Computed values

[G0W0@r²SCAN] HgTc2O8 (P-3): calculated minimum direct gap minus fundamental gap from G0W0, excluding exciton binding = 0.12 eV
[G0W0@r²SCAN] B1 SrTe: calculated minimum direct gap minus fundamental gap from G0W0, excluding exciton binding = 0.80 eV